Computed values

Task: estimate the r2SCAN on HSE06 geometries result for Be at the Al position complexed with Hf at the Al position in AlN (aluminum nitride) (charge -1, spin 1/2, about C1 symmetry).
Answer: total aluminum spin population 0.31 electrons, total beryllium spin population 0.00 electrons, total hafnium spin population 0.37 electrons and total nitrogen spin population 0.31 electrons